1. N on O's site in amorphous InGaZnO4 (cooled at 270 K/ps): r2SCAN meta-GGA (remark: a learned potential made the glass; not checked against measurements, and a related check on crystals missed; a single hole may be bound too weakly) standard deviation of the (+1/0) charge transition level over sites 0.39 eV, standard deviation of the (0/-1) charge transition level over sites 0.35 eV, RMS deviation of E(+1/0) − EV from its site average 0.39 eV, RMS deviation of E(0/-1) − EV from its site average 0.34 eV